{"compound": "In6AlP5As2", "space_group": "R3m", "method": "PBE", "remark": "doubtful: it includes the strain energy of another functional's geometry", "energy of formation [eV/atom]": -0.26}
{"compound": "hexagonal CoNi4Cu5", "space_group": "P-6m2, no. 187", "system": "-1.5% (0001) biaxial strain", "method": "PBE", "remark": "doubtful", "volume [Å³/atom]": 11.1}